{"compound": "Y2ZrAlN", "space_group": "P4/mmm, #123", "method": "r²SCAN", "Zr–N nearest-neighbor distance [Å]": 2.24, "Y–N nearest-neighbor distance [Å]": 2.38, "Y–Al nearest-neighbor distance [Å]": 3.26}
{"compound": "Rb3KCu2F9", "space_group": "P-3m1, #164", "method": "r²SCAN", "Cu–F nearest-neighbor distance [Å]": 1.90, "K–F nearest-neighbor distance [Å]": 2.47, "Rb–F nearest-neighbor distance [Å]": 2.90}
{"compound": "Ag6BrCl5", "space_group": "P3m1, #156", "method": "r2SCAN+rVV10", "Ag–Cl nearest-neighbor distance [Å]": 2.58, "Ag–Br nearest-neighbor distance [Å]": 2.61}
{"compound": "CuHgH2F6", "space_group": "P21/c, #14", "method": "r2SCAN+U", "H–F nearest-neighbor distance [Å]": 1.04, "Cu–F nearest-neighbor distance [Å]": 1.92, "Hg–F nearest-neighbor distance [Å]": 2.12}
{"compound": "V7Mo2", "space_group": "C2/m, #12", "method": "r²SCAN", "V–Mo nearest-neighbor distance [Å]": 2.57, "V–V nearest-neighbor distance [Å]": 2.59}
{"compound": "L12 ZrAl3", "method": "r²SCAN", "Zr–Al nearest-neighbor distance [Å]": 2.89}
{"compound": "Ti5PdZn6", "space_group": "Immm, #71", "method": "r²SCAN", "Pd–Zn nearest-neighbor distance [Å]": 2.69, "Ti–Zn nearest-neighbor distance [Å]": 2.72}
{"compound": "YMg5Pd2", "space_group": "Immm", "method": "r²SCAN", "Mg–Pd nearest-neighbor distance [Å]": 2.69, "Y–Pd nearest-neighbor distance [Å]": 3.03}